Computed values

r2SCAN meta-GGA run on Ag2Au2SnPbO4 (space group C2) finished: lowest optical phonon frequency at Γ (imaginary shown as negative) = 25.56 cm⁻¹
SevenNet-l3i5 (machine-learned potential) run on stannite CdCu2Se4Sn (space group No. 121) finished: lowest optical phonon frequency at Γ (imaginary shown as negative) = 45.33 cm⁻¹
PET-OMAD-S (machine-learned potential) run on Cs2GeHgSe4 (space group No. 121) finished: lowest optical phonon frequency at Γ (imaginary shown as negative) = 34.84 cm⁻¹
r2SCAN+D3(BJ) run on Nb3MoS8 (space group R3m), -1.5% biaxial strain in the (0001) plane finished: lowest optical phonon frequency at Γ (imaginary shown as negative) = 93.29 cm⁻¹
r2SCAN meta-GGA run on CdHg4Se5 (space group No. 82) finished: lowest optical phonon frequency at Γ (imaginary shown as negative) = 21.00 cm⁻¹, average lattice thermal conductivity at 300 K = 0.531 W/(m·K), basal-plane (⊥ c) lattice thermal conductivity at T = 300 K = 0.540 W/(m·K), κph ∥ c at 300 K = 0.513 W/(m·K), lattice thermal conductivity (κxx + κyy + κzz)/3 at 300 K with one isotope per element = 0.532 W/(m·K)
r2SCAN meta-GGA run on Cd3Zn2Se3STe (space group Cm) finished: lowest optical phonon frequency at Γ (imaginary shown as negative) = 32.82 cm⁻¹
DFT (PBEsol) run on hexagonal GaInO3, -0.75% uniaxial strain parallel to [11-20] finished: lowest optical phonon frequency at Γ (imaginary shown as negative) = 82.22 cm⁻¹, one-third of the trace of the high-frequency dielectric tensor = 4.595, static refractive index n(0) averaged over directions = 2.143
PET-OMAD-S (machine-learned potential) run on SiSn (space group No. 186), biaxially strained by +2% in the (0001) plane, cell otherwise fixed finished: lowest optical phonon frequency at Γ (imaginary shown as negative) = 27.73 cm⁻¹
SOGGA run on CuGaIrPd (space group No. 216), biaxially strained by +2% in the (001) plane, cell otherwise fixed finished: lowest optical phonon frequency at Γ (imaginary shown as negative) = 133.4 cm⁻¹
DFT (PBEsol) run on MoN2Zn (space group No. 186) finished: lowest optical phonon frequency at Γ (imaginary shown as negative) = 57.48 cm⁻¹
PET-OMAD-S (machine-learned potential) run on BMg3N3 (space group No. 123) finished: lowest optical phonon frequency at Γ (imaginary shown as negative) = 161.5 cm⁻¹
HSE06+D3(BJ) run on HfS6SnZr (space group No. 149) finished: lowest optical phonon frequency at Γ (imaginary shown as negative) = 49.19 cm⁻¹
DFT (PBEsol) run on CsF6I (space group No. 148), -2% (10-10) biaxial strain finished: lowest optical phonon frequency at Γ (imaginary shown as negative) = 16.42 cm⁻¹, one-third of the trace of the high-frequency dielectric tensor = 2.399, static refractive index n(0) averaged over directions = 1.549
DFT (PBEsol) run on C2GeSi3 (space group No. 44) finished: lowest optical phonon frequency at Γ (imaginary shown as negative) = 150.2 cm⁻¹
r2SCAN meta-GGA run on AgAuCu2Sn8 (space group I4/mmm) finished: lowest optical phonon frequency at Γ (imaginary shown as negative) = 42.62 cm⁻¹
DFT (PBEsol) run on Fe4HfSi3 (space group P4/mmm), -1% biaxial strain in the (001) plane finished: lowest optical phonon frequency at Γ (imaginary shown as negative) = 179.5 cm⁻¹
SevenNet-0 (machine-learned potential) run on Fe2HfMn2Si4Zr (space group No. 21), shear strain of +3.6% between the [010] and [001] directions (remark: doubtful: it relaxed to a cell whose proportions differ from the given one's by over 8%) finished: lowest optical phonon frequency at Γ (imaginary shown as negative) = 64.75 cm⁻¹
r2SCAN meta-GGA run on Bi2CaZr (space group No. 166), +1.2% uniaxial strain parallel to [1-100] finished: lowest optical phonon frequency at Γ (imaginary shown as negative) = 86.28 cm⁻¹
DFT (PBEsol) run on MnO6Ta2 (space group No. 12), lattice parameters set to MnV2O6 values finished: lowest optical phonon frequency at Γ (imaginary shown as negative) = 84.28 cm⁻¹
MACE-MPA-0 (machine-learned potential) run on In4AlGaN4Sb2 (space group P1) finished: lowest optical phonon frequency at Γ (imaginary shown as negative) = 27.63 cm⁻¹
MACE-MPA-0 (machine-learned potential) run on CoMn2Sn (space group No. 216), uniaxial ε_[111] = +2.4%, ε⊥ = 0 finished: lowest optical phonon frequency at Γ (imaginary shown as negative) = 134.4 cm⁻¹
r2SCAN meta-GGA run on AlIn3NP3 (space group No. 8), shear strain of +1.2% between the [100] and [010] directions finished: lowest optical phonon frequency at Γ (imaginary shown as negative) = 57.30 cm⁻¹
HSE06 hybrid DFT run on O4SiSn (space group No. 47) finished: lowest optical phonon frequency at Γ (imaginary shown as negative) = -238.9 cm⁻¹
HSE06 hybrid DFT run on TiIrCoAl (space group F-43m) finished: lowest optical phonon frequency at Γ (imaginary shown as negative) = 190.3 cm⁻¹